{"compound": "Re at the Σ17 (530)[001] symmetric tilt grain boundary in bcc Mo", "system": "substituting for Mo 2.6 Å from the boundary plane, one solute atom per 0.87 nm²", "method": "DFT (r2SCAN)", "remark": "this method missed its lab check", "E_seg vs. substitutional solute in bulk Mo (E_seg < 0: segregation favored) [eV]": -0.11}